V₅Cr₄Au (space group P4/mmm, #123) by r²SCAN → shear modulus μ 55.9 GPa, tensile modulus 147 GPa, Poisson's ratio 0.32, theoretical density 8.16 g/cm^3, B 134 GPa, universal anisotropy index A^U 0.51